Computed values

| crystal | case | method | remark | transition-state energy relative to the separated reactants [eV] | E$_{a}$ from the adsorbed state [eV] |
|---|---|---|---|---|---|
| methyl-functionalized amorphous SiO$_{2}$ (model of SiOCH) with 2.8 Si-CH$_{3}$/nm² and 1.4 OH/nm² | reaction O-[C6H15Si]* + Ru(EtCp)2 → O-Ru(EtCp)* + [C6H15Si]EtCp (Ru(EtCp)2 = bis(ethylcyclopentadienyl)ruthenium) at a full inhibitor layer of (tert-butyl)(dimethylamino)dimethylsilane (bound by SiMe2(tBu)(NMe2) + H* → SiC6H15* + C2H7N; 0.7 per nm²), 1.45 nm² periodic slab model | r2SCAN+rVV10 | not checked against measurements; a structure isn't fully relaxed; from a constrained structure, not a true saddle; one patch of a glass that a learned potential made; the slab may have a lower form | 2.63 | 3.44 |